DFT results

MACE-MPA-0 (machine-learned potential) run on baddeleyite (zirconia), (010) facet, 5.2-Å-thick slab finished: surface energy = 2.11 J/m²; vs observed: ZrO2 (monoclinic, P21/c): mean surface energy = 1.9 J/m² (surface enthalpy, derived from experimental data)
GGA-PBEsol run on InGaNAs (space group P3m1), (11-20) surface, 3.8 Å film finished: surface energy = 0.50 J/m²